Calculated properties

[DFT-PBEsol] KSbSe2 (space group C2/c): average electron effective mass = 0.39 m_e
[LMBJ] Ta2LuLaO8 (space group C2) (remark: doubtful): average electron effective mass = 7.02 m_e